monoclinic dicesium zinc tetraiodide (Cs2ZnI4) (P21/m, No. 11)
functional: TASK
remark: doubtful
harmonic average of the effective mass of holes over crystal directions: 0.814 m_0

monoclinic YAgS2 (C2/m, No. 12)
functional: LDA
harmonic average of the effective mass of holes over crystal directions: 0.414 m_0

La2TaNbO8 (C2)
functional: SCAN
remark: doubtful
harmonic average of the effective mass of holes over crystal directions: 1.933 m_0

tetragonal BeCd4S5 (I-4, No. 82), +2.25% biaxial strain in the (001) plane
functional: r²SCAN
harmonic average of the effective mass of holes over crystal directions: 0.418 m_0
E(ε) − E(0): 4.139 meV atom⁻¹
average of the two in-plane principal stresses (tension taken as positive): 1.365 GPa

monoclinic C3H6N6O5 (P21/c, No. 14)
functional: r²SCAN
remark: doubtful
harmonic average of the effective mass of holes over crystal directions: 7.250 m_0

trigonal Ba2CN2H2 (P-3m1, No. 164)
functional: PBEsol
remark: doubtful: two programs disagree under PBEsol
harmonic average of the effective mass of holes over crystal directions: 1.260 m_0

monoclinic Bi3SbS3 (P21/m, No. 11), -2% biaxial strain in the (100) plane
functional: PBEsol
remark: doubtful: the gap is so narrow that the bands may be inverted
harmonic average of the effective mass of holes over crystal directions: 0.299 m_0

MgK2SnS4 (P-42m), on the lattice of MgAg2SnS4
functional: HSE06
remark: doubtful
harmonic average of the effective mass of holes over crystal directions: 2.053 m_0

LuScC3N6 (Cm)
functional: r²SCAN
remark: doubtful
harmonic average of the effective mass of holes over crystal directions: 1.329 m_0

cubic tellurium(VI) fluoride (TeF6) (Im-3m, No. 229), at 6 GPa
functional: r²SCAN
remark: doubtful
harmonic average of the effective mass of holes over crystal directions: 4.641 m_0

rhombohedral Zn3In2Se6 (R3, No. 146), +2.25% uniaxial strain along [11-20]
functional: WC
harmonic average of the effective mass of holes over crystal directions: 0.276 m_0

C6H8B2O4 (P-1)
functional: rVV10
remark: doubtful
harmonic average of the effective mass of holes over crystal directions: 1.644 m_0